DD-r2SCAN run on hexagonal gallium nitride, Li-F pair (Li_Ga–F_i), spin magnetic moments of 1 and 0 μB in charge states 0 and -1, respectively (remark: the same atoms are lower as another defect) finished: mass-weighted atomic displacement between the relaxed 0 and -1 charge states = 2.04 amu^½ Å, max. atomic displacement, 0/-1 = 0.22 Å